The point defect Zr_Ta in triclinic KGeTaS5 (P-1, triclinic) (1 in 6) was studied in r²SCAN, where its cell length a equals 7.045 Å, its length of lattice vector b equals 7.022 Å, its c equals 9.051 Å, its mean dopant-site bond length (CN = 6) equals 2.572 Å and its ΔV/V (per-atom volumes) equals 0.140 %.
The point defect Zr_Nb (site 1 of 5) in tetragonal SnZnNb14 (P4/mmm, tetragonal) (1 in 28) was studied in HSE06, where its DOS within ~0.4 eV of E_F equals 0.860 states/eV per atom.
Within r2SCAN+SOC, the (11-20) surface plane of hexagonal MoW2TaN4 (P-6m2, hexagonal) (5.7 Å film) is found to have a theoretical VBM–CBM gap of 0.00 eV.
Within vdW-DF, As substituting for S (next to 3 Cd and 3 Pb) in Pb3CdS2Se2 (R3m) (1 in 8) (remark: doubtful: the moment doesn't fit the electron count, so bands are partly filled on this k-mesh) is found to have a net spin magnetic moment per cell of 0.851 Bohr magnetons and a maximum local spin moment of 0.232 Bohr magnetons.
Within r²SCAN, the (001) surface plane of orthorhombic scandium(III) telluride (Fddd, orthorhombic) (18.2 Å film) is found to have a surface energy per unit area of 0.36 J m-2.
The neutral point defect V_Pt in orthorhombic Pd5PtZr2 (Pbam, orthorhombic) (32-atom cell) was studied in GGA-PBEsol, where its DOS within ~0.4 eV of E_F equals 0.475 states/eV per atom.
Within HSE06, TiO2 (P63/mmc) is found to have a m_e* of 0.97 mₑ. Experiment gives TiO2 (anatase, I41/amd) an electron mass of 1 m_e (approximate).
A two-dimensional structure of trigonal Sn2HfS6 (P-31m, trigonal) (3 layers) was studied in HSE06+D3, where its theoretical direct gap E_g,dir equals 1.923 eV.
A two-dimensional structure of orthorhombic InSn2SbTe5 (Cmc21, orthorhombic) (2 layers) was studied in HSE06, where its CBM depth below vacuum equals 3.57 eV.
Within HSE06+D3(BJ), the neutral point defect V_Sn in orthorhombic Zn2SnMgO4 (Pmm2, orthorhombic) (32-atom cell) (remark: doubtful) is found to have a net spin magnetic moment per cell of 1.997 Bohr magnetons.
Nb11CuO12 (I4/mmm) was studied in GGA-PBEsol, where its DOS within ~0.4 eV of E_F equals 0.424 states/eV per atom.
Within optB88-vdW, the point defect Nb_Ta (next to 13 Ta and 1 Te) in a sheet of Ta5Te2 (1 in 20) is found to have a DOS within ~0.4 eV of E_F of 0.715 states/eV per atom.
The point defect Nb_Mg in post-perovskite magnesium metasilicate (1 in 12) was studied in r²SCAN, where its energy of substitution equals 5.49 eV.
The (100) surface plane of tetragonal GaNi4Fe3 (I4/mmm, tetragonal) (5.3 Å film) was studied in r²SCAN (remark: doubtful: it includes the strain energy of another functional's geometry), where its surface energy per unit area equals 2.22 J m-2.
The (11-20) surface plane of hexagonal CuSrGe (P63/mmc, hexagonal) (6.2 Å film) was studied in r2SCAN+SOC, where its DOS within ~0.2 eV of E_F equals 0.668 states/eV per atom.
Within GGA-PBEsol, tetragonal Cu2YSi2 (I4/mmm, tetragonal) is found to have a volume of 15.3 Å³ per atom.
The neutral point defect Pd_Pt in tetragonal Cu6PdPt (P4/mmm, tetragonal) (32-atom cell) was studied in vdW-DF-cx, where its DOS within ~0.4 eV of E_F equals 0.389 states/eV per atom.
Within HSE06, the point defect Sc_Sr in orthorhombic SrBa2Cl6 (Immm, orthorhombic) (1 in 4) is found to have a theoretical widest DOS gap near the Fermi level E_F of 4.018 eV, a theoretical occupied-unoccupied gap of 2.327 eV, a net spin magnetic moment per cell of 1 Bohr magnetons and a maximum local spin moment of 0.824 Bohr magnetons.
The (010) surface plane of monoclinic Al4RhIr (C2/m, monoclinic) (5.4 Å film) was studied in PBEsol+DMFT, where its largest long-lived d-shell local moment in the paramagnetic state equals 0.042 Bohr magnetons, its largest instantaneous d-shell magnetic moment equals 1.125 Bohr magnetons and its ratio of the quasiparticle effective mass to the band mass equals 1.022.
Within HSE06, the (100) surface plane of orthorhombic CrW3B4 (Imm2, orthorhombic) (7.7 Å film) is found to have a DOS within ~0.2 eV of E_F of 0.445 states/eV per atom.
Within rVV10, PuS (Fm-3m) is found to have a DOS within ~0.4 eV of E_F of 2.900 states/eV per atom, a DOS spin polarization near E_F of 90.35 % and a maximum local spin moment of 5.021 Bohr magnetons.
The neutral point defect V_Al (site 1 of 2) in tetragonal Al3TiSc12 (P4/mmm, tetragonal) (32-atom cell) was studied in r²SCAN, where its mean radial shift ⟨Δr⟩ of the defect's first neighbours (negative if inward) equals 0.056 Å and its largest host-atom relaxation distance equals 0.086 Å.
Within GGA-PBEsol, Hg substituting for Cd in Cd2Zn2SSe3 (Amm2) (1 in 8) is found to have an energy of substitution of 0.78 eV.
Within LDA, ilmenite-type zinc metagermanate (R-3, rhombohedral) is found to have a theoretical VBM–CBM gap of 2.32 eV.
The point defect Sb_Ge in hexagonal Sc2GeTe (P63/mmc, hexagonal) (1 in 8) was studied in LDA (remark: doubtful: it includes the strain energy of another functional's geometry), where its energy of substitution equals -0.37 eV.
The neutral point defect V_Al (site 1 of 3) in tetragonal Al3Ru4Mo (P4/mmm, tetragonal) (32-atom cell) was studied in GGA-PBEsol, where its DOS within ~0.4 eV of E_F equals 0.583 states/eV per atom.
trigonal CdCaCs2I6 (P-3m1, trigonal) was studied in r2SCAN+D4, where its volume equals 44.1 Å³ per atom.
Within MS-PBEl, the neutral point defect V_O in trigonal ZnMn2O6 (P-31m, trigonal) (27-atom cell, from the pure elements) (remark: doubtful: it includes the strain energy of another functional's geometry) is found to have a formation energy E_f of 0.12 eV.
triclinic Ni4Sr4Sb3AsN2 (P1, triclinic) was studied in MACE-MPA-0 (machine-learned potential), where its speed of sound (shear waves, polycrystal) equals 1.811 km s⁻¹ and its Debye temperature (elastic) equals 218.4 K.
Within r²SCAN, the point defect Ge_As (site 1 of 2) in orthorhombic La5As4Sb (Immm, orthorhombic) (1 in 12) is found to have a DOS within ~0.4 eV of E_F of 0.330 states/eV per atom.
Within PET-OMAD-S (machine-learned potential), orthorhombic Zn2Ca2Sr (Cmmm, orthorhombic) is found to have a volume of 30.6 Å³ per atom.
Within GGA-PBEsol, Ga6PAs2Sb3 (Cm) is found to have a volume of 25.0 Å³ per atom.